When HfZrNb4Mo2C6 (space group Pm) is calculated with DFT-HSE06, the density of states within about 0.4 eV of the Fermi level is 0.239 states/eV per atom.
We ran WC on L10 RhMn (space group P4/mmm) and found that its density of states within about 0.4 eV of the Fermi level is 1.150 states/eV per atom and its largest spin moment on one atom is 2.412 μB. Experimentally, it has an ordered moment of 2.3 μB (tetragonal CuAu (L1_0) type, for Mn, 77 K, neutron diffraction).
We ran DFT-PBEsol on W6Cu7 (space group R-3m) (+2% [1-100] uniaxial strain) and found that its density of states within about 0.4 eV of the Fermi level is 0.707 states/eV per atom, its energy relative to the unstrained cell is 2.903 meV/atom and its uniaxial stress, positive in tension is 3.977 GPa.
We ran DFT-r2SCAN on InCrO2 (space group C2/m) ((010)-plane biaxial strain: +1.5%, cell clamped out of plane) and found that its density of states within about 0.4 eV of the Fermi level is 0.062 states/eV per atom, its largest spin moment on one atom is 2.839 μB, its energy relative to the unstrained cell is 6.513 meV/atom and its mean in-plane stress, positive in tension is 5.613 GPa.
We ran DFT-PBEsol on FeCoAl2 (space group P4/mmm) (P4/mmm atomic arrangement with 67% mixed pairs) and found that its density of states within about 0.4 eV of the Fermi level is 0.769 states/eV per atom, its spin polarisation near the Fermi level is -34.69 %, its largest spin moment on one atom is 0.521 μB, its magnetocrystalline anisotropy (positive for an easy axis) is 0.031 meV/atom, its magnetocrystalline anisotropy per volume (positive for an easy axis) is 0.443 MJ/m³ and its orbital moment of the most magnetic element is 0.044 μB.
When As (space group Pm-3m) is calculated with rVV10 (remark: doubtful), the density of states within about 0.4 eV of the Fermi level is 0.385 states/eV per atom, the shear modulus (Hill average) is 32.04 GPa, the Young's modulus (Hill average) is 83.77 GPa and the Poisson's ratio (Hill average) is 0.307. In the lab, As (R-3m) shows a Young's modulus of 75.8 GPa.
When TaNb2Ru8Co (space group Cm) is calculated with DFT-r2SCAN, the density of states within about 0.4 eV of the Fermi level is 1.086 states/eV per atom.
When Sc3CoAg2 (space group Cmmm) (+2.4% (001) biaxial strain) is calculated with DFT-HSE06, the density of states within about 0.4 eV of the Fermi level is 0.562 states/eV per atom, the energy relative to the unstrained cell is 8.179 meV/atom and the mean in-plane stress, positive in tension is 2.926 GPa.
When Cd2SnS3 (space group C2/m) (atomic ordering with Immm symmetry) is calculated with DFT-r2SCAN, the density of states within about 0.4 eV of the Fermi level is 0.095 states/eV per atom.
When La2AsTe (space group Cmme) is calculated with DFT-HSE06, the density of states within about 0.4 eV of the Fermi level is 0.350 states/eV per atom.
We ran DFT-r2SCAN on MoCu3RuNi3 (space group Amm2) and found that its density of states within about 0.4 eV of the Fermi level is 0.843 states/eV per atom, its spin polarisation near the Fermi level is -20.41 %, its largest spin moment on one atom is 1.382 μB and its energy relative to the Pmm2 order is -38.69 meV/atom.
When SnPbSi4CGe5 (space group R3) (+1.6% biaxial strain in the (0001) plane) is calculated with DFT-PBEsol, the density of states within about 0.4 eV of the Fermi level is 0.210 states/eV per atom, the energy relative to the unstrained cell is 4.487 meV/atom and the mean in-plane stress, positive in tension is 2.201 GPa.
When Ni13Co2 (space group C2/m) is calculated with DFT-r2SCAN, the density of states within about 0.4 eV of the Fermi level is 1.078 states/eV per atom, the spin polarisation near the Fermi level is -74.00 % and the largest spin moment on one atom is 2.040 μB.
We ran DFT (LDA) on TaSn2 (space group Fddd) and found that its density of states within about 0.4 eV of the Fermi level is 0.520 states/eV per atom.
When HfTa2Pt2S10 (space group C2/m) (+4.5% biaxial strain in the (001) plane) is calculated with DFT (LDA), the density of states within about 0.4 eV of the Fermi level is 0.342 states/eV per atom.
When Gd2Ni8SiGe (space group Immm) is calculated with DFT-r2SCAN, the density of states within about 0.4 eV of the Fermi level is 0.612 states/eV per atom, the spin polarisation near the Fermi level is 6.34 % and the largest spin moment on one atom is 7.074 μB.
When Nb10Pb7 (space group P-31m) (-0.8% (0001) biaxial strain) is calculated with DFT-HSE06, the density of states within about 0.4 eV of the Fermi level is 0.479 states/eV per atom, the energy relative to the unstrained cell is 1.870 meV/atom and the mean in-plane stress, positive in tension is -1.783 GPa.
When CaCrCoC2 (space group I-4m2) (parallel spins) is calculated with TM, the density of states within about 0.4 eV of the Fermi level is 0.590 states/eV per atom and the spin polarisation near the Fermi level is -18.17 %.
When Sr3Fe2O4Br2 (space group I4/mmm) (fixed Sr3Fe2O4Cl2 cell) is calculated with HSEsol (remark: doubtful: the run may have ended in a false, metastable or unconverged electronic or spin state), the density of states within about 0.4 eV of the Fermi level is 0.073 states/eV per atom and the spin polarisation near the Fermi level is -99.88 %.
We ran DFT (LDA) on BaV4O6 (space group P4/mmm) and found that its density of states within about 0.4 eV of the Fermi level is 0.428 states/eV per atom.
When Y6In3O2 (space group I4/mmm) is calculated with WC, the density of states within about 0.4 eV of the Fermi level is 0.574 states/eV per atom.
We ran r2SCAN+D3(BJ) on TiTa2SnS8 (space group P2/m) and found that its density of states within about 0.4 eV of the Fermi level is 0.449 states/eV per atom, its shear modulus (Hill average) is 28.16 GPa, its Young's modulus (Hill average) is 68.46 GPa and its Poisson's ratio (Hill average) is 0.215.
When Al2Ga2N2PAs (space group Amm2) (Amm2 order with 50% unlike pairs) is calculated with WC, the density of states within about 0.4 eV of the Fermi level is 0.098 states/eV per atom.
When RuBiO3 (space group Pm-3m) (fixed CrBiO3 cell) is calculated with DFT-r2SCAN, the density of states within about 0.4 eV of the Fermi level is 0.734 states/eV per atom.